At the r²SCAN+rVV10 level, TlCaTeBr [R3m] shows a nearest neighbours (Ca–Br) of 2.99 Å, a nearest neighbours (Ca–Te) of 3.11 Å and a nearest neighbours (Tl–Te) of 3.22 Å.
At the r²SCAN+rVV10 level, NaCSO3Cl3·H2O [P21/c] shows a bulk over shear modulus of 2.26, a longitudinal sound speed of 3.55 km/s, a transverse sound speed of 1.87 km/s, a mean sound speed of 2.09 km/s, a Debye temperature of 253 K and a minimum lattice thermal conductivity of 0.67 W/(m K).